Task: estimate the transition-state theory on HSE06-D3(BJ)//r²SCAN+rVV10 result for tetrakis(dimethylamido)hafnium adsorbed on a full inhibitor layer of (dimethylamino)trimethylsilane (bound by SiMe3(NMe2) + H* → SiC3H9* + C2H7N; 2.5 per nm²), less one molecule per cell, on amorphous HfO₂ with 6.7 OH per 100 Å² of surface (1.19 nm² surface unit cell) (remark: not checked against measurements; one patch of a glass that a learned potential made; with estimated vibrations).
Answer: Arrhenius Ea for molecular desorption at 250 °C 1.13 eV, common logarithm of k_des in s⁻¹ for the molecularly adsorbed species leaving intact at 150 °C 5.6, common logarithm of k_des in s⁻¹ for the molecularly adsorbed species leaving intact at 250 °C 8.2 and common logarithm of k_des in s⁻¹ for the molecularly adsorbed species leaving intact at 350 °C 9.9

Task: estimate the transition-state theory on rev-vdW-DF2//r²SCAN+rVV10 result for (diethylamino)trimethylsilane adsorbed on clean (110) surface of molybdenum (1.12 nm² surface unit cell) (remark: this method missed its lab check on desorption).
Answer: Arrhenius Ea for molecular desorption at 250 °C 0.93 eV, common logarithm of k_des in s⁻¹ for the molecularly adsorbed species leaving intact at 150 °C 7.9, common logarithm of k_des in s⁻¹ for the molecularly adsorbed species leaving intact at 250 °C 10.0, common logarithm of k_des in s⁻¹ for the molecularly adsorbed species leaving intact at 350 °C 11.4 and common logarithm of k_des in s⁻¹ for the molecularly adsorbed species leaving intact at 450 °C 12.4

Q: What does transition-state theory on r²SCAN+rVV10 give for bis(ethylcyclopentadienyl)ruthenium adsorbed on a full inhibitor layer of 2,2,6,6-tetramethyl-3,5-heptanedione (enol) (bound by Hthd + NH2* → C11H19O2* + NH3; 1.7 per nm²) on amorphous Si3N4 with 4.3 NH2 and 4.3 NH per nm² (1.16 nm² cell) (remark: not checked against measurements; one patch of a glass that a learned potential made; the slab has a lower form; with estimated vibrations)?
A: The Arrhenius Ea for molecular desorption at 250 °C is 0.67 eV, the base-10 logarithm of the Arrhenius A factor for non-dissociative desorption in s⁻¹ at 250 °C is 18.2, the common logarithm of k_des in s⁻¹ for the molecularly adsorbed species leaving intact at 150 °C is 10.2, the common logarithm of k_des in s⁻¹ for the molecularly adsorbed species leaving intact at 250 °C is 11.8 and the common logarithm of k_des in s⁻¹ for the molecularly adsorbed species leaving intact at 350 °C is 12.8.

Task: estimate the transition-state theory on optB88-vdW//r²SCAN+rVV10 result for tetrakis(dimethylamido)molybdenum adsorbed on a full inhibitor layer of bis(dimethylamino)dimethylsilane (bound by SiMe2(NMe2)2 → SiC4H12N* + C2H6N*; 1.1 per nm²), less one molecule per cell, on clean (100) surface of TiN (1.78 nm² surface unit cell) (remark: not checked against measurements; with estimated vibrations).
Answer: Arrhenius Ea for molecular desorption at 250 °C 2.90 eV, common logarithm of k_des in s⁻¹ for the molecularly adsorbed species leaving intact at 150 °C -10.8, common logarithm of k_des in s⁻¹ for the molecularly adsorbed species leaving intact at 250 °C -4.2 and common logarithm of k_des in s⁻¹ for the molecularly adsorbed species leaving intact at 350 °C 0.3